| formula | symmetry | case | theory | remark | result |
|---|---|---|---|---|---|
| VPd3 | Pm-3m | - | r²SCAN+rVV10 | - | net magnetic moment 0.35 μB/atom |
| Au2B | Pnnm | - | DFT-PBEsol | - | formation energy 0.49 eV/atom |
| tetragonal CdSn₄SeTe₄ | I4mm, tetragonal | - | DFT-r2SCAN | - | density 6.398 g/cm³; mean distance to the nearest neighbour 3.034 Å; lattice constant a 4.426 Å; lattice constant c 31.17 Å; mean distance from the Cd site to its 6 nearest neighbours 3.107 Å |
| monoclinic AuTlI₃Br | Cc, monoclinic | - | r²SCAN+rVV10 | - | volume 37.7 Å³/atom |
| rhombohedral Sc₂ZnGeO₆ | R3, rhombohedral | [112̄0], [11̄00] shear strain component = +1.8% | r²SCAN+D3(BJ)-ATM | - | calculated band gap 4.12 eV |
| orthorhombic Sn₂S₃Se | Ima2, orthorhombic | - | PET-MAD-S 1.6 (machine-learned potential) | - | mean lattice thermal conductivity at 300 K 5.099 W/(m K); mean lattice thermal conductivity at 300 K with a single isotope of each element 5.182 W/(m K) |
| hexagonal Sr₂LaSi₆ | P6/mmm, hexagonal | - | AM05+SOC | doubtful | density of states within about 0.2 eV of the Fermi level 0.580 states/eV per atom |
| cubic In₂MnCuF₆ | Fm3̄m, cubic | - | DFT-PBEsol | - | net magnetic moment 0.40 μB/atom |